First-principles data

formula; space group; case; theory; remark; result
Pd2SeS3; P2_1; -; DFT-LDA; -; density of states within about 0.4 eV of the Fermi level 0.233 states/eV per atom
Ni9PbGe2; P-3m1; -; DFT (PBEsol); -; formation energy -0.2 eV/atom
Na3AsSe3; R3c; Ge-on-As substitution, 1/4 substitution; r2SCAN meta-GGA; -; "lattice constant a 11.92 Å; lattice constant c 8.571 Å; mean distance from the doped site to its 3 nearest neighbours 2.385 Å; change in volume per atom 0.448 %"
RuTlF6; R-3m; -; HSE06 hybrid DFT; -; "lattice constant a 7.869 Å; lattice constant c 7.894 Å; density 4.936 g/cm³; mean distance to the nearest neighbour 2.005 Å; shortest distance between two atoms 1.855 Å"
FeAlO4; I4_1md; neutral Fe antisite on the Al site, simulation box of 36 atoms; r2SCAN meta-GGA; "not the ground state; doubtful: the moment doesn't fit the electron count, so bands are partly filled on this k-mesh"; "net spin moment of the cell 20.56 μB; largest spin moment on one atom 2.607 μB"
half-Heusler VRuSb; -; Ir-on-Ru substitution, 1/8 substitution; DFT-LDA; doubtful: the moment doesn't fit the electron count, so bands are partly filled on this k-mesh; "net spin moment of the cell 0.764 μB; largest spin moment on one atom 0.119 μB"
CmO2; Fm-3m; -; DFT (PBEsol); -; "lattice constant a 5.358 Å; density 12.05 g/cm³; mean distance to the nearest neighbour 2.320 Å; shortest distance between two atoms 2.320 Å"
LuHCl; R-3m; two-dimensional (2D) nanosheet, 1 layer thick; rVV10; -; cleavage energy 0.3 J/m2
CaMgCu2P2(11-20) slab; P-3m1; 7.9 Å slab; HSE06 hybrid DFT; -; electron affinity 2.9 eV
Sr2Cu4GeAs3; P-4m2; neutral As self-interstitial, 30 atoms per supercell, pure elements as reference; PET-OMat-S (machine-learned potential); -; formation energy 2.8 eV
Pt8Cu; I4/mmm; -; HISS; -; density of states within about 0.4 eV of the Fermi level 0.639 states/eV per atom
MgCd2ZnTe4; Cm; -; DFT (PBEsol); -; "hole mass (harmonic mean over directions) 0.267 m_e; shear modulus (Hill average) 14.31 GPa; Young's modulus (Hill average) 38.52 GPa; highest zone-centre vibration of the computed cell 266.1 cm⁻¹; energy of mixing from Cd3ZnTe4 and Mg3ZnTe4 in the Cm structure 0.737 meV/atom; Poisson's ratio (Hill average) 0.345"
RbScTe2; P63/mmc; neutral Rb vacancy, 32-atom cell, from the pure elements; TM; doubtful: it includes the strain energy of another functional's geometry; formation energy 2.4 eV
Hg3Zn2Te5; R3m; -; SevenNet-0+D3(BJ) (machine-learned potential); -; "elastic constant C44 8.15 GPa; Poisson's ratio (Hill average) 0.406; longitudinal speed of sound in a polycrystal 2.790 km/s; transverse speed of sound in a polycrystal 1.108 km/s; elastic Debye temperature 117.6 K"
FrAlGe; P4/nmm; -; r2SCAN meta-GGA; -; density of states within about 0.2 eV of the Fermi level 0.105 states/eV per atom
Ru2Al3; I4/mmm; In substituting for Ru, 1 in 10; HSE06 hybrid DFT; doubtful: it includes the strain energy of another functional's geometry; substitution energy 3.1 eV
CaMgS2; -; (001) film, about 8 Å thick (on the ordered crystal's own axes); HSE06 hybrid DFT; -; electron affinity 1.6 eV
RhCo5Ni4; P1; Cu-on-Ni substitution (site 2 of 4), 1/12 substitution; r2SCAN meta-GGA; -; substitution energy 0.3 eV
VAu; P4/nmm; neutral C interstitial defect, simulation box of 32 atoms; r2SCAN+D3(BJ); -; "density of states within about 0.4 eV of the Fermi level 0.652 states/eV per atom; spin polarisation near the Fermi level 13.43 %; net spin moment of the cell 14.6 μB; largest spin moment on one atom 0.910 μB"
BaTiO3; C222_1; Li-on-Ti substitution (site 1 of 2), 1/6 substitution; HSE06 hybrid DFT; doubtful: it includes the strain energy of another functional's geometry; substitution energy 11.6 eV
La4BiAsSe2; P2/m; neutral La vacancy (next to 1 As, 2 Bi and 3 Se), 32-atom cell; HISS; -; density of states within about 0.4 eV of the Fermi level 0.273 states/eV per atom
AmP; Fm-3m; (001) surface, 11.3 Å film; PBEsol+SOC; -; work function 3.6 eV
orpiment (As2S3); -; Sb-on-S substitution (site 1 of 3), 1/24 substitution; MS1; -; "net spin moment of the cell 1 μB; largest spin moment on one atom 0.292 μB"
ZrTi2TaGe2; P4mm; -; r2SCAN meta-GGA; -; computed band gap 0.0 eV
Co5GaBC; Imm2; -; r2SCAN meta-GGA; -; computed band gap 0.0 eV
PdGeBi(100) slab; C2/m; 13.1 Å slab; r2SCAN meta-GGA; -; work function 4.2 eV
CaYAgCu; F-43m; Zn-on-Ag substitution, 1/8 substitution; r2SCAN+rVV10+SOC; -; density of states within about 0.4 eV of the Fermi level 0.660 states/eV per atom
HfTiN2; I4_1/amd; neutral Ti vacancy, simulation box of 32 atoms; r2SCAN meta-GGA; -; density of states within about 0.4 eV of the Fermi level 0.344 states/eV per atom
LiSrP; P63/mmc; (11-20) surface, 4.3 Å film; PET-MAD-S 1.6 (machine-learned potential); -; surface energy 0.8 J/m2
Rb2LiCrI6(10-10) slab; P-3m1; 20.5 Å slab; DFT-LDA; -; electron affinity 4.3 eV
TiVMo2N4; P-6m2; -; PET-OMat-S (machine-learned potential); -; "elastic constant C44 238.3 GPa; Poisson's ratio (Hill average) 0.216; longitudinal speed of sound in a polycrystal 9.190 km/s; transverse speed of sound in a polycrystal 5.532 km/s; elastic Debye temperature 857.3 K"
In2SnTeO8(010) slab; Cmmm; 10.5 Å slab; r2SCAN meta-GGA; -; ionization energy 7.6 eV